Calculated properties

| Formula | Case | Theory | Remark | Result |
|---|---|---|---|---|
| amorphous InGaZnO4 (a-InGaZnO4) | Zn atom (bonded to 4 O; 2.27 Å from the defect) at an O vacancy (charge +2; the missing O was bonded to 1 In, 1 Ga and 1 Zn; nearest metals Zn at 2.3 Å, In at 2.6 Å, Ga at 2.7 Å, Zn at 3.2 Å and In at 3.4 Å) | LAK on r2SCAN geometries | such values missed their lab check; a learned potential made the glass | ⁶⁷Zn quadrupolar coupling constant C_Q 33.5 MHz |
| amorphous mixed oxide of indium, gallium and zinc in the atomic proportions 1:1:2 | Zn atom (bonded to 4 O at 1.95 to 2.05 Å) (the lower in coupling of 2 such), defect-free, quenched sample 1 | r2SCAN | such values missed their lab check; a learned potential made the glass | ⁶⁷Zn quadrupolar coupling constant C_Q -17.9 MHz; quadrupolar asymmetry 0.09 |